Computed values

DFT-r2SCAN predicts that an atomically thin sheet of GaAlS3 (Cmc21) (1 monolayer) (remark: doubtful: it includes the strain energy of another functional's geometry) has a ΔHf of -1.0 eV atom⁻¹.
DFT-PBEsol predicts that Ti6Ni7 (R-3m) has a ΔHf of -0.4 eV atom⁻¹.
r2SCAN+rVV10 predicts that Pd4NiIn5 (P4/mmm) has a ΔHf of -0.5 eV atom⁻¹.
DFT-r2SCAN predicts that Na4GaI5 (C2/m) has a ΔHf of -1.4 eV atom⁻¹.
DFT-HSE06 gives Ta4ReWMn2 (Pmm2) a ΔHf of 0.0 eV atom⁻¹.
PET-MAD-S 1.6 (machine-learned potential) predicts that Ti3V2Al (Cmmm) (remark: doubtful: it relaxed to a cell whose proportions differ from the given one's by over 8%) has a ΔHf of -0.1 eV atom⁻¹.
PET-MAD-S 1.6 (machine-learned potential) gives La2AlSi (P21/m) a ΔHf of -0.6 eV atom⁻¹.
DFT-PBEsol gives PtAgGa2 (Pmc21) a ΔHf of -0.4 eV atom⁻¹.
SevenNet-0 (machine-learned potential) predicts that magnesium gallium selenide (P-42m) has a ΔHf of -0.8 eV atom⁻¹.
DFT-HSE06 gives CaLa2Ru (C2/m) (remark: doubtful: it includes the strain energy of another functional's geometry) a ΔHf of -0.2 eV atom⁻¹.
PET-OMat-S (machine-learned potential) predicts that Zr2Ni3 (Cmce) has a ΔHf of -0.4 eV atom⁻¹.
DFT (LDA) gives an atomically thin sheet of In2ZrSe3 (P21/m) (1 monolayer) (remark: doubtful: it includes the strain energy of another functional's geometry) a ΔHf of -0.8 eV atom⁻¹.
DFT-r2SCAN predicts that Zr4PtSi (P4/mcc) has a ΔHf of -0.8 eV atom⁻¹.
WC predicts that ZrNbVGe6 (P2) (remark: doubtful: it includes the strain energy of another functional's geometry) has a ΔHf of -0.4 eV atom⁻¹.
DFT-r2SCAN predicts that MgZn2CdSSeTe2 (P1) has a ΔHf of -0.8 eV atom⁻¹.
DFT-PBEsol predicts that LaPrAg2O5 (Cm) has a ΔHf of -2.0 eV atom⁻¹.
rVV10 gives Pt2PdTe4Se2 (Cm) a ΔHf of -0.3 eV atom⁻¹.
DFT-PBEsol predicts that Mg6SnO8 (Fm-3m) has a ΔHf of -2.6 eV atom⁻¹.
DFT-PBEsol predicts that Y2TeSe2 (C2/m) has a ΔHf of -1.7 eV atom⁻¹.
optB88-vdW predicts that Cd2ZnSeTe2 (I-4m2) has a ΔHf of -0.5 eV atom⁻¹.
PET-OMat-S (machine-learned potential) predicts that Ta3NbPt12 (Fmm2) has a ΔHf of -0.7 eV atom⁻¹.
DFT-r2SCAN predicts that Hf3TiBi2P2 (P3m1) has a ΔHf of -0.9 eV atom⁻¹.
DFT-HSE06 gives TaNb9 (P4/mmm) (remark: doubtful: it includes the strain energy of another functional's geometry) a ΔHf of 0.0 eV atom⁻¹.
DFT-PBEsol gives LaYAgCu (P4mm) a ΔHf of -0.2 eV atom⁻¹.